Simulation summary

Rb₂PtAs₂ in P2₁/c
functional: r2SCAN
energy of formation: -0.49 eV/atom